Calculated properties

According to rev-vdW-DF2, a single Ru-for-Ti substitution 4.2 Å deep in the Si-terminated C49-TiSi<sub>2</sub>(021) slab (axis setting a < c < b) (remark: the real surface would probably be partly covered by its own adatoms) has a height of Ru above the clean surface's top atoms of -4.30 Å, a displacement of Ru from the lattice site of 0.20 Å, a distance from Ru to the nearest Si of 2.54 Å, a Bader charge of Ru of -0.66 e and a largest displacement of a host atom of 0.14 Å.